rVV10 run on NbMn2Te6 (C2/m) finished: mean distance between the tellurium site and the 3 closest atoms = 2.737 Å